First-principles data

compound	case	method	remark	total electron ionization cross section at 100 eV [Å²]	total electron ionization cross section at 200 eV [Å²]	total electron ionization cross section at 500 eV [Å²]	total electron ionization cross section at 1000 eV [Å²]
gaseous InCl3(AsH3)	name: (arsine)trichloroindium	binary-encounter-Bethe (BEB) theory on G0W0 levels//ωB97X-D3(BJ)	not checked against measurements	18.4	14.4	8.38	5.07
gaseous GaHMe2	name: hydridodimethylgallium	binary-encounter-Bethe (BEB) theory on G0W0 levels//ωB97X-D3(BJ)	not checked against measurements	9.88	7.94	4.84	3.03
gaseous TaO2(OH)	name: hydroxodioxotantalum	binary-encounter-Bethe (BEB) theory on G0W0 levels//ωB97X-D3(BJ)	not checked against measurements	10.1	8.55	5.29	3.27
gaseous SbCl2(SH)	name: dichloro(sulfanyl)antimony	binary-encounter-Bethe (BEB) theory on G0W0 levels//ωB97X-D3(BJ)	not checked against measurements	14.5	10.8	6.03	3.58